| compound | space group | functional | theoretical bandgap [eV] |
|---|---|---|---|
| Ti3VC2Sb2 | P3m1, trigonal | HSE12 | 0.00 |